Computed values

Task: estimate the r2SCAN+rVV10 result for BiSc2O5 [No. 15].
Answer: enthalpy of formation -2.82 eV per atom

Task: estimate the DFT-r2SCAN result for Ga2IrO5 [No. 14].
Answer: enthalpy of formation -1.62 eV per atom

Task: estimate the DFT-r2SCAN result for SrCoPd [No. 11].
Answer: enthalpy of formation -0.36 eV per atom

Q: What does DFT-r2SCAN give for VMo2N3 [No. 11] (no spin)?
A: The enthalpy of formation is -0.78 eV per atom.

Task: estimate the DFT-r2SCAN result for ZrBeB [No. 194].
Answer: enthalpy of formation -0.63 eV per atom

Task: estimate the DFT-r2SCAN result for Zr2C [R-3m] (no spin).
Answer: enthalpy of formation -0.72 eV per atom

Task: estimate the r2SCAN+rVV10 result for AlTaWO7 [No. 5] (no spin).
Answer: enthalpy of formation -2.83 eV per atom

Task: estimate the r2SCAN+rVV10 result for YCuAlP [No. 11].
Answer: enthalpy of formation -1.00 eV per atom

Q: What does r2SCAN+rVV10 give for Ti2WO7 [No. 4]?
A: The enthalpy of formation is -2.94 eV per atom.

Task: estimate the r2SCAN+rVV10 result for SnRu2Se4 [No. 194].
Answer: enthalpy of formation -0.17 eV per atom

Task: estimate the r2SCAN+U result for copper(II) metasilicate [No. 51].
Answer: enthalpy of formation -2.15 eV per atom

Task: estimate the r2SCAN+rVV10 result for NbP2Se7 [No. 64].
Answer: enthalpy of formation -0.34 eV per atom

Q: What does r2SCAN+rVV10 give for MgGeO2(OH)2 [No. 4]?
A: The enthalpy of formation is -1.90 eV per atom.

Task: estimate the DFT-r2SCAN result for TaMo2C2 [C2/m].
Answer: enthalpy of formation -0.26 eV per atom

Task: estimate the DFT-r2SCAN result for SrPrTc2O5N [No. 5].
Answer: enthalpy of formation -2.24 eV per atom

Task: estimate the DFT-r2SCAN result for Cs2HgSn [I-4c2].
Answer: enthalpy of formation -0.28 eV per atom

Q: What does r2SCAN+rVV10 give for B2S2O9 [No. 5]?
A: The enthalpy of formation is -1.78 eV per atom.

Q: What does DFT-r2SCAN give for Ti6MnGe [R-3m]?
A: The enthalpy of formation is -0.17 eV per atom.

Q: What does DFT-r2SCAN give for Li7O2 [No. 139]?
A: The enthalpy of formation is -1.19 eV per atom.

Q: What does r2SCAN+U give for Fe3GaO6 [No. 14]?
A: The enthalpy of formation is -1.81 eV per atom.

Task: estimate the DFT-PBEsol result for HfOs3B [Pm-3m].
Answer: enthalpy of formation -0.29 eV per atom

Q: What does DFT-r2SCAN give for In2WO3 [No. 2] (no spin)?
A: The enthalpy of formation is -1.53 eV per atom.

Task: estimate the r2SCAN+U result for CoScZrO5 [No. 2].
Answer: enthalpy of formation -3.03 eV per atom

Q: What does DFT-r2SCAN give for AuScO [No. 2]?
A: The enthalpy of formation is -2.34 eV per atom.